{"compound": "Ca2Ir2Pt", "space_group": "Immm", "method": "r2SCAN", "ε_2 at 3 eV excluding the intraband (Drude) term": 11, "ε_2 at 5 eV excluding the intraband (Drude) term": 7.5}
{"compound": "Rb2KNaBr4", "space_group": "P2/m", "method": "r²SCAN+rVV10", "mean Bader basin volume V_Bader of Rb [Å³]": 29.0, "mean Bader basin volume V_Bader of K [Å³]": 21.2, "mean Bader basin volume V_Bader of Na [Å³]": 10.7, "mean Bader basin volume V_Bader of Br [Å³]": 47.2}